crystal, symmetry, theory, theoretical band gap [eV]
Pd6Ga2O9, F222, r²SCAN, 0.23
BiZn(OH)Te2·5H2O, Cm, HSE06, 1.73